We ran HSE06 hybrid DFT on triclinic Br8Cu2Tl (space group P-1) and found that its calculated bandgap energy is 1.40 eV.
We ran HSE06 hybrid DFT on monoclinic Ba4BrI2Ir (space group P2/m) and found that its calculated bandgap energy is 0.00 eV.